r2SCAN+rVV10 with HSE06 band edges gives cubic HfN(100) on tetragonal CuInTe2(001) (remark: this method failed a lab check: a barrier's change between two metals on one substrate) an n-SBH of 0.714 eV and a p-SBH of 0.117 eV.
r2SCAN+rVV10 with HSE06 band edges predicts that the polar orthorhombic hafnia-type ZrO2(210)/Au(111) interface has an n-SBH of 2.80 eV. Experimentally, Au on ZrO2 has a Schottky barrier for electrons of 3.5 eV (ALD film on (100) Si, internal photoemission).
r2SCAN+rVV10 with HSE06 band edges predicts that rhombohedral PdCoO2(0001) on tetragonal InGaAs2(100) [zincblende (110)], coincidence cell 4 (remark: this method failed a lab check: a barrier's change between two metals on one substrate) has an n-SBH of 0.0230 eV and a p-SBH of 0.536 eV.
r2SCAN+rVV10 with HSE06 band edges predicts that cubic Al(111) on monoclinic Bi2Ti4O11(201) (remark: this method failed a lab check: a barrier's change between two metals on one substrate) has an n-SBH of 0.236 eV and a p-SBH of 3.32 eV.
r2SCAN with hybrid band edges predicts that a film of a-Al0.8Ho0.2O1.5 on GaN (remark: a learned potential made the glass; this method failed a lab check: barrier for electrons; 4f levels left out) has a band offset CBM(insulator) − CBM(semiconductor) of 2.41 eV.
r2SCAN+rVV10 with HSE06 band edges predicts that cubic NdMg2(111) on cubic Cu2O(111) (remark: this method failed a lab check: a barrier's change between two metals on one substrate; 4f levels left out) has an n-SBH of 0.339 eV and a p-SBH of 1.61 eV.
r2SCAN+rVV10 with HSE06 band edges predicts that Im-3m Na(100) on Fm-3m SrTe(100) (remark: this method failed a lab check: a barrier's change between two metals on one substrate) has an n-SBH of 0.0524 eV and a p-SBH of 2.15 eV.
r2SCAN+rVV10 with HSE06 band edges gives cubic Pt(111) on orthorhombic ZnSiN2(100) (remark: this method failed a lab check: a barrier's change between two metals on one substrate) an n-SBH of 2.94 eV and a p-SBH of 1.94 eV.
r2SCAN+rVV10 with HSE06 band edges predicts that cubic Ta(110) on tetragonal SnO2(100) (remark: this method failed a lab check: a barrier's change between two metals on one substrate) has an n-SBH of -0.556 eV and a p-SBH of 3.41 eV.
r2SCAN+rVV10 with HSE06 band edges gives cubic Cs(110) on cubic AlP(110) (remark: this method failed a lab check: a barrier's change between two metals on one substrate) an n-SBH of 0.350 eV and a p-SBH of 1.91 eV.
r2SCAN+rVV10 with HSE06 band edges gives cubic Pt(100) on orthorhombic TiP2S6(100), coincidence cell 2 (remark: this method failed a lab check: a barrier's change between two metals on one substrate) an n-SBH of 0.627 eV and a p-SBH of 1.70 eV.
r2SCAN+rVV10 with HSE06 band edges predicts that cubic MgAu(110) on tetragonal Y2Ge2O7(101) (remark: this method failed a lab check: a barrier's change between two metals on one substrate) has an n-SBH of 1.42 eV and a p-SBH of 4.41 eV.
r2SCAN+rVV10 with HSE06 band edges gives P6/mmm BaAg5(0001) on P63mc CdS(11-20) (remark: this method failed a lab check: a barrier's change between two metals on one substrate) an n-SBH of 0.355 eV and a p-SBH of 1.84 eV.
r2SCAN+rVV10 with HSE06 band edges gives monolayer ZrS3 supported on TiN(110) (remark: the sheet didn't stay whole; this method failed a lab check: a barrier's change between two contacts, against spectra) an n-SBH of 0.332 eV and a p-SBH of 1.69 eV.
r2SCAN+rVV10 with HSE06 band edges gives C2/m TaAs2(100) on Pm-3m SrTiO3(110) (remark: this method failed a lab check: a barrier's change between two metals on one substrate) an n-SBH of 0.101 eV and a p-SBH of 3.23 eV.
r2SCAN+rVV10 with HSE06 band edges gives hexagonal LaGa2(0001) on orthorhombic BeAl2O4(100) (remark: this method failed a lab check: a barrier's change between two metals on one substrate) an n-SBH of 3.86 eV and a p-SBH of 4.54 eV.
r2SCAN+rVV10 with HSE06 band edges gives cubic Au(111) on monoclinic ScTaO4(110), coincidence cell 2 (remark: this method failed a lab check: a barrier's change between two metals on one substrate) an n-SBH of 2.43 eV and a p-SBH of 3.36 eV.
r2SCAN+rVV10 with HSE06 band edges predicts that Fm-3m Cu(110) on Pnna SnWO4(010) (remark: this method failed a lab check: a barrier's change between two metals on one substrate) has an n-SBH of 0.264 eV and a p-SBH of 1.51 eV.
r2SCAN+rVV10 with HSE06 band edges predicts that cubic K(100) on orthorhombic Rh2O3(100) (remark: this method failed a lab check: a barrier's change between two metals on one substrate) has an n-SBH of 1.11 eV and a p-SBH of 1.45 eV.
r2SCAN+rVV10 with HSE06 band edges predicts that trigonal PdTe2(0001) on cubic Y2O3(110) (remark: this method failed a lab check: a barrier's change between two metals on one substrate) has an n-SBH of 3.25 eV and a p-SBH of 2.42 eV.
r2SCAN+rVV10 with HSE06 band edges predicts that P63/mmc Ti2InN(0001) on P21/c LaTaO4(100), fit 2 (remark: this method failed a lab check: a barrier's change between two metals on one substrate) has an n-SBH of 0.103 eV and a p-SBH of 4.90 eV.
r2SCAN with HSE06 band edges predicts that the K/GaAs(110) metal-semiconductor junction (remark: this method failed a lab check: a barrier's change between two contacts on one III–V crystal; this method failed a lab check: a barrier's change between two nitrides or other such compounds on Si or Ge) has an n-SBH of 0.568 eV and a p-SBH of 0.657 eV.
r2SCAN+rVV10 with HSE06 band edges gives hexagonal Co(10-10) on rhombohedral KTbS2(10-11) (remark: this method failed a lab check: a barrier's change between two metals on one substrate; 4f levels left out) an n-SBH of 0.932 eV and a p-SBH of 2.21 eV.
r2SCAN+rVV10 with HSE06 band edges gives cubic Al(100) on cubic In2O3(110) (remark: this method failed a lab check: a barrier's change between two metals on one substrate) an n-SBH of -0.549 eV and a p-SBH of 3.15 eV.